DFT results

Crystal; Space group; Functional; n∞; High-frequency dielectric constant; Index of refraction n for 589 nm light; Double refraction at long wavelengths; 589 nm birefringence; Direct absorption onset at α = 1 μm⁻¹ [eV]
ScBe3As3; R-3, No. 148; r2SCAN shifted to the HSE06 gap; 3.57; 12.8; 4.52; 0.394; 0.499; 1.22